Simulation summary

| compound | case | theory | vibrational frequency of P in the fixed host (lowest of three modes) [cm⁻¹] | vibrational frequency of P in the fixed host (middle of three modes) [cm⁻¹] | vibrational frequency of P in the fixed host (highest of three modes) [cm⁻¹] |
|---|---|---|---|---|---|
| atomic P on the Mo(111) surface | 1.9 P atoms/nm², most stable site | rev-vdW-DF2 | 120 | 125 | 282 |